Ag segregated to the coincidence interface between Mo(110) and Ru(0001), interfacial solute density of one atom per 1.05 nm², 15:16 surface cells in coincidence at 24.7°, ruthenium layer strained by 3% and 0.9%; RPBE (remark: not checked against measurements; an idealized interface, with no sites tried inside the Ru); segregation energy at the most stable site, relative to a substitutional site in bulk Mo (negative = favorable segregation) -0.62 eV
gas-phase dissociation PtCl2(tmeda)⁻ (in loosely held pieces) → PtCl2⁻ + tmeda, tmeda: tetramethylethylenediamine; ωB97M-V//ωB97X-D3(BJ) (remark: not checked against measurements); energy change on dissociation at 0 K 0.39 eV
hydrated F⁻ and NH4⁺ cleaving the Ge-Ge bond of Ge(OH)3-GeH3, a cluster model of Ge, explicit solvation by 3 extra waters, 1 molar etchant in preassociated form, associative channel; ωB97M-V/C-PCM//B3LYP-D4 (remark: this method missed its lab check; the change with temperature is unreliable; ωB97M-V's barriers for Ge and SiGe are far above those from measured etch rates); log10(k_Eyring/s⁻¹) per bond at 80 °C with 1 mol/L pre-associated etchant -6.9
rutile GeO2 [P42/mnm], Mn on Ge's site, charge 0, spin 3/2, about D2h symmetry, nucleus: O with 3 Ge at 1.88 to 1.91 Å, 3.93 Å from the atom with the most spin, mean of 8 alike; hybrid DFT (HSE06); ¹⁷O hyperfine coupling (Axx + Ayy + Azz)/3 -0.31 MHz; A_dip(¹⁷O) (A∥ = A_iso + 2A_dip) -0.24 MHz; nuclear quadrupole coupling constant of ¹⁷O 8.02 MHz; electric field gradient asymmetry parameter 0.08; ∫(ρ↑ − ρ↓) dV over the atom's Voronoi cell 0.001 electrons; local p-channel spin population (PAW-sphere projection) 0.001 electrons
a-InGaZnO (In:Ga:Zn = 1:3:2), O atom (bonded to 2 Ga and 2 Zn; 3.99 Å from the defect) at interstitial H (charge +1; as a hydroxyl; nearest metals Zn at 2.3 Å, Ga at 2.3 Å, Zn at 2.8 Å, Ga at 2.9 Å and Ga at 3.0 Å); DFT (r2SCAN) (remark: such values missed their lab check; a learned potential made the glass; includes a lasting rearrangement of the glass; the sign means little, as η is near 1); ¹⁷O quadrupole coupling constant (C_Q) 3.27 MHz; quadrupolar asymmetry parameter ηQ 0.92
amorphous In-Ga-O with In:Ga = 1:2, O atom (bonded to 1 In and 3 Ga; 2.82 Å from the defect) at an O vacancy holding two H (charge +2; as one H on metal and a hydroxyl; the missing O was bonded to 2 In and 1 Ga; nearest metals Ga at 1.9 Å, In at 2.7 Å, Ga at 3.0 Å, Ga at 3.2 Å and In at 3.4 Å); DFT (r2SCAN) (remark: such values missed their lab check; a learned potential made the glass); ¹⁷O quadrupole coupling constant (C_Q) -2.08 MHz; quadrupolar asymmetry parameter ηQ 0.74
InGaZnO4 in a low-density amorphous state at 5.53 g/cm³, Ga atom (bonded to 4 O; 3.80 Å from the defect) at interstitial H (charge +1; as a hydroxyl; nearest metals In at 2.7 Å, In at 2.8 Å, In at 3.0 Å, Ga at 3.2 Å and Ga at 3.3 Å); HSE06 on r²SCAN geometries (remark: such values missed their lab check; a learned potential made the glass; includes a lasting rearrangement of the glass); ⁷¹Ga NMR quadrupolar coupling parameter C_Q 15.2 MHz
Re [P63/mmc, hexagonal], F hopping between interstitial positions, parallel to [001] (fastest direction), F2 pressure of 1 bar, dilute-solution approximation, ignoring compound precipitation; RPBE + harmonic transition-state theory on rescaled r²SCAN geometries and vibrations (remark: not checked against measurements; reaching this path from the most stable site may cost more); log₁₀ of the permeability Φ (atoms m⁻¹ s⁻¹) at 100 °C -27.2; log₁₀ of the permeability Φ (atoms m⁻¹ s⁻¹) at 400 °C -7.3; log₁₀ of the permeability Φ (atoms m⁻¹ s⁻¹) at 800 °C 2.0
gaseous La(tBu)Cl2, name: (tert-butyl)dichlorolanthanum; G0W0@ωB97X-D3(BJ)//ωB97X-D3(BJ) (remark: not checked against measurements); binding energy of occupied level 13, counted from the highest, with levels of like energy grouped 22.9 eV; binding energy of occupied level 14, counted from the highest, with levels of like energy grouped 24.8 eV; binding energy of occupied level 15, counted from the highest, with levels of like energy grouped 26.4 eV; binding energy of occupied level 16, counted from the highest, with levels of like energy grouped 26.6 eV
β-Si3N4(10-10) with 4.5 HBr/nm² adsorbed on the bare surface, removal of one surface atom as NH3(g), 1.32 nm² slab cell; RPBE//r²SCAN+rVV10 (remark: not checked against measurements; a rebuilt layer, which a real surface needn't reach; an upper bound); minimum removal energy over the sites sampled, any ligands coming from the surface 5.57 eV
a-InGaZnO (In:Ga:Zn = 2:1:1), Ga atom (bonded to 5 O at 1.88 to 2.10 Å) (the lower in coupling of 2 such), sample 8, generated by quenching, no defect introduced; DFT (r2SCAN) (remark: such values missed their lab check; a learned potential made the glass); ⁷¹Ga NMR quadrupolar coupling parameter C_Q -18.7 MHz; quadrupolar asymmetry parameter ηQ 0.77
clean AlAs(001)-c(4×4)β, reaction H2S(g) → SH* + H* (dissociative adsorption) at the two atoms of one dimer (bare As and bare As), the dimer is the middle one of its block, 1.28 nm² cell; transition-state theory on r²SCAN+rVV10 (remark: this method missed its lab check on barriers); log10(r/s⁻¹) per free site from the gas at 1 Torr and 400 °C -5.5; log10(r/s⁻¹) per free site from the gas at 1 Torr and 550 °C -3.9; log10(r/s⁻¹) per free site from the gas at 1 Torr and 700 °C -2.8; lg(k/s⁻¹) for passage over the barrier from the adsorbed state at 400 °C 1.5
dissociative ionization of isolated Pt(OH)(2,4-pentanedionate) by electron impact, forming Pt(OH) plus a rearranged 2,4-pentanedionate cation and 2 electrons, acac: acetylacetonato; r²SCAN-D4//ωB97X-D3(BJ) (remark: not checked against measurements); thermodynamic threshold energy at 0 K 12.00 eV
RP-phase Ba5Ti4O13, stress-free, space group Fmm2, the ideal Ruddlesden-Popper cell's axes a ≤ b, single domain at 0 K and fixed strain; DFT-PBEsol (remark: the same calculation in r2SCAN+rVV10 missed its lab check; functionals disagree over twofold along one direction; the cell is polar, so this may be a frozen ferroelectric's response); lowest principal value of the static dielectric constant κ 42.0; middle principal value of the diagonalised static permittivity tensor 51.0; highest principal value of the static permittivity tensor 65.6
α-cristobalite SiO2(101) with 4.9 single silanols per nm², Si atom (in C6H18ClSb2Si2; bonded to 3 C and Sb; one of 2 alike) of the adsorbed product of the step O-SbCl2* + Sb(SiMe3)3 → O-SbCl(Sb(SiMe3)2)* + SiMe3Cl (earlier: SbCl3 binds at O-H and loses Cl as HCl), coverage 0.61 per nm²; PBEsol ΔSCF on r²SCAN+rVV10 geometries (remark: its lab check passed, but had no case like this; the product may have lower forms; less sure, as electrons probably drifted into a level that the hole pulls down); EB(Si 2p3/2) (adsorbate-free surface E_vac = 0, calibrated to one experimental line) 105.51 eV; Si 2p3/2 CLS relative to the substrate component -2.89 eV
Re monomer on Au(111); transition-state theory on PBEsol with r²SCAN+rVV10's prefactor (remark: the same calculation in r2SCAN+rVV10 missed its lab check on barriers; the prefactor is assumed, and may be tenfold off); adatom-surface atom exchange rate per path at 25 °C 15000 s⁻¹; adatom-surface atom exchange rate per path at 100 °C 640000 s⁻¹; adatom-surface atom exchange rate per path at 250 °C 4.6e+07 s⁻¹; adatom-surface atom exchange rate per path at 400 °C 4.9e+08 s⁻¹